pseudomorphic Fe/Ir(110) was studied in r2SCAN+rVV10 (remark: this method missed its lab check on wetting), where its energy change per atom on transferring metal from its unstrained bulk to monolayer 1 (negative when it wets) equals -0.82 eV, its layer 2 addition energy per atom, relative to the equilibrium bulk metal equals 0.28 eV, its layer 3 addition energy per atom, relative to the equilibrium bulk metal equals -0.07 eV, its γ(1 ML/substrate) − γ(bare substrate), with μ_metal = E_bulk equals -1.26 J m-2, its mean adatom binding energy in the first ML, gas-phase atom reference (positive = bound) equals 5.70 eV and its first-monolayer subsurface energy relative to the surface overlayer, per atom (negative if burial is favoured) equals 0.55 eV.

Within PBEsol, a copper film strained to the in-plane lattice constant of fcc Co(111) (remark: the same calculation in r2SCAN+rVV10 missed its lab check on wetting) is found to have an energy change per atom on transferring metal from its unstrained bulk to monolayer 1 (negative when it wets) of -0.13 eV, a layer 2 addition energy per atom, relative to the equilibrium bulk metal of -0.01 eV, a layer 3 addition energy per atom, relative to the equilibrium bulk metal of 0.01 eV, a γ(1 ML/substrate) − γ(bare substrate), with μ_metal = E_bulk of -0.40 J m-2, a mean adatom binding energy in the first ML, gas-phase atom reference (positive = bound) of 4.21 eV and a first-monolayer subsurface energy relative to the surface overlayer, per atom (negative if burial is favoured) of 0.45 eV.

Within rev-vdW-DF2, pseudomorphic Ti on Al(100) (remark: the same calculation in r2SCAN+rVV10 missed its lab check on wetting) is found to have an energy change per atom on transferring metal from its unstrained bulk to monolayer 1 (negative when it wets) of 0.24 eV, a layer 2 addition energy per atom, relative to the equilibrium bulk metal of -0.20 eV, a layer 3 addition energy per atom, relative to the equilibrium bulk metal of 0.03 eV, a γ(1 ML/substrate) − γ(bare substrate), with μ_metal = E_bulk of 0.47 J m-2, a mean adatom binding energy in the first ML, gas-phase atom reference (positive = bound) of 5.14 eV and a first-monolayer subsurface energy relative to the surface overlayer, per atom (negative if burial is favoured) of -0.93 eV.

pseudomorphic Fe/Ru(0001) was studied in RPBE (remark: the same calculation in r2SCAN+rVV10 missed its lab check on wetting), where its energy change per atom on transferring metal from its unstrained bulk to monolayer 1 (negative when it wets) equals 0.13 eV, its γ(1 ML/substrate) − γ(bare substrate), with μ_metal = E_bulk equals 0.31 J m-2, its mean adatom binding energy in the first ML, gas-phase atom reference (positive = bound) equals 4.14 eV and its first-monolayer subsurface energy relative to the surface overlayer, per atom (negative if burial is favoured) equals 0.12 eV.

pseudomorphic Cu on Ni(110) was studied in RPBE (remark: the same calculation in r2SCAN+rVV10 missed its lab check on wetting), where its energy change per atom on transferring metal from its unstrained bulk to monolayer 1 (negative when it wets) equals -0.26 eV, its layer 2 addition energy per atom, relative to the equilibrium bulk metal equals -0.02 eV, its layer 3 addition energy per atom, relative to the equilibrium bulk metal equals -0.01 eV, its γ(1 ML/substrate) − γ(bare substrate), with μ_metal = E_bulk equals -0.47 J m-2, its mean adatom binding energy in the first ML, gas-phase atom reference (positive = bound) equals 3.30 eV and its first-monolayer subsurface energy relative to the surface overlayer, per atom (negative if burial is favoured) equals 0.40 eV.

Within rev-vdW-DF2, pseudomorphic Rh/Fe(110) (remark: the same calculation in r2SCAN+rVV10 missed its lab check on wetting; a layer relaxed to another structure in this method) is found to have an energy change per atom on transferring metal from its unstrained bulk to monolayer 1 (negative when it wets) of 0.17 eV, a layer 2 addition energy per atom, relative to the equilibrium bulk metal of 0.65 eV, a layer 3 addition energy per atom, relative to the equilibrium bulk metal of 0.56 eV, a γ(1 ML/substrate) − γ(bare substrate), with μ_metal = E_bulk of 0.49 J m-2, a mean adatom binding energy in the first ML, gas-phase atom reference (positive = bound) of 5.94 eV and a first-monolayer subsurface energy relative to the surface overlayer, per atom (negative if burial is favoured) of 0.36 eV.

pseudomorphic Ni/Ir(110) was studied in r2SCAN+rVV10 (remark: this method missed its lab check on wetting), where its energy change per atom on transferring metal from its unstrained bulk to monolayer 1 (negative when it wets) equals -0.47 eV, its layer 2 addition energy per atom, relative to the equilibrium bulk metal equals 0.25 eV, its γ(1 ML/substrate) − γ(bare substrate), with μ_metal = E_bulk equals -0.73 J m-2, its mean adatom binding energy in the first ML, gas-phase atom reference (positive = bound) equals 5.32 eV and its first-monolayer subsurface energy relative to the surface overlayer, per atom (negative if burial is favoured) equals 0.64 eV.

Within PBEsol, pseudomorphic Mo/Au(111) (remark: the same calculation in r2SCAN+rVV10 missed its lab check on wetting) is found to have an energy change per atom on transferring metal from its unstrained bulk to monolayer 1 (negative when it wets) of 1.54 eV, a layer 2 addition energy per atom, relative to the equilibrium bulk metal of -0.16 eV, a layer 3 addition energy per atom, relative to the equilibrium bulk metal of 0.42 eV, a γ(1 ML/substrate) − γ(bare substrate), with μ_metal = E_bulk of 3.42 J m-2, a mean adatom binding energy in the first ML, gas-phase atom reference (positive = bound) of 5.58 eV and a first-monolayer subsurface energy relative to the surface overlayer, per atom (negative if burial is favoured) of -0.82 eV.

pseudomorphic Rh/Al(100) was studied in RPBE (remark: the same calculation in r2SCAN+rVV10 missed its lab check on wetting), where its energy change per atom on transferring metal from its unstrained bulk to monolayer 1 (negative when it wets) equals -0.71 eV, its layer 2 addition energy per atom, relative to the equilibrium bulk metal equals 0.52 eV, its layer 3 addition energy per atom, relative to the equilibrium bulk metal equals -0.03 eV, its γ(1 ML/substrate) − γ(bare substrate), with μ_metal = E_bulk equals -1.37 J m-2, its mean adatom binding energy in the first ML, gas-phase atom reference (positive = bound) equals 5.69 eV and its first-monolayer subsurface energy relative to the surface overlayer, per atom (negative if burial is favoured) equals -1.09 eV.

pseudomorphic V on Ti(0001) was studied in RPBE (remark: the same calculation in r2SCAN+rVV10 missed its lab check on wetting; the slab's magnetism may be an artefact; a layer relaxed to another structure in this method), where its energy change per atom on transferring metal from its unstrained bulk to monolayer 1 (negative when it wets) equals 0.44 eV, its layer 2 addition energy per atom, relative to the equilibrium bulk metal equals 0.06 eV, its γ(1 ML/substrate) − γ(bare substrate), with μ_metal = E_bulk equals 0.93 J m-2, its mean adatom binding energy in the first ML, gas-phase atom reference (positive = bound) equals 4.39 eV and its first-monolayer subsurface energy relative to the surface overlayer, per atom (negative if burial is favoured) equals -0.07 eV.

pseudomorphic Zr on W(100) was studied in PBEsol (remark: the same calculation in r2SCAN+rVV10 missed its lab check on wetting), where its energy change per atom on transferring metal from its unstrained bulk to monolayer 1 (negative when it wets) equals -1.66 eV, its layer 2 addition energy per atom, relative to the equilibrium bulk metal equals 0.17 eV, its layer 3 addition energy per atom, relative to the equilibrium bulk metal equals 0.00 eV, its γ(1 ML/substrate) − γ(bare substrate), with μ_metal = E_bulk equals -2.68 J m-2, its mean adatom binding energy in the first ML, gas-phase atom reference (positive = bound) equals 8.45 eV and its first-monolayer subsurface energy relative to the surface overlayer, per atom (negative if burial is favoured) equals 2.30 eV.

pseudomorphic Zn on clean TiN(100) was studied in PBEsol (remark: the same calculation in r2SCAN+rVV10 missed its lab check on wetting), where its energy change per atom on transferring metal from its unstrained bulk to monolayer 1 (negative when it wets) equals 0.54 eV, its layer 2 addition energy per atom, relative to the equilibrium bulk metal equals 0.06 eV, its layer 3 addition energy per atom, relative to the equilibrium bulk metal equals 0.05 eV, its γ(1 ML/substrate) − γ(bare substrate), with μ_metal = E_bulk equals 0.96 J m-2 and its mean adatom binding energy in the first ML, gas-phase atom reference (positive = bound) equals 1.05 eV.